r2SCAN+D3(BJ) predicts that Nb3VO10 in Pm has a V–neighbour distance averaged over the 5 closest atoms of 1.849 Å and a Nb–neighbour distance averaged over the 5 closest atoms of 1.961 Å. r2SCAN+D3(BJ) gives NbV3O10 in Pm a V–neighbour distance averaged over the 5 closest atoms of 1.829 Å and a Nb–neighbour distance averaged over the 5 closest atoms of 1.951 Å.